Simulation summary

According to r2SCAN+rVV10, the reaction O-H* + RuCp2 → O-Ru(C5H5)* + CpH (RuCp2 = bis(cyclopentadienyl)ruthenium) on hydroxylated m-ZrO₂(-111) with 4.5 bridging OH/nm² (A = 1.33 nm² per cell) has a d_TS(H–C) of the bond formed in the reaction of 1.15 Å, a d_TS(Ru–O) of the bond formed in the reaction of 2.88 Å, a d_TS(O–H) of the bond cleaved in the reaction of 1.73 Å, a smallest of the 5 scissile ruthenium–carbon bond distances at the transition state of 2.19 Å, a longest of the 5 scissile Ru–C bond lengths in the TS geometry of 2.38 Å and a lower bound on the imaginary frequency of the transition state of 237 1/cm.
According to r2SCAN+rVV10, the reaction O-H* + AlMe3 → O-AlMe2* + CH4 (first ligand exchange) on α-cristobalite SiO2(101) with 4.9 single silanols per nm² (1.63 nm² cell) has a transition-state interatomic distance of the H–C bond made in the reaction of 1.56 Å, a transition-state interatomic distance of the Al–O bond made in the reaction of 1.89 Å, a TS bond length of the O–H bond that is cleaved of 1.13 Å, a TS bond length of the Al–C bond that is cleaved of 2.09 Å and a lower bound on the imaginary frequency of the transition state of 908 1/cm.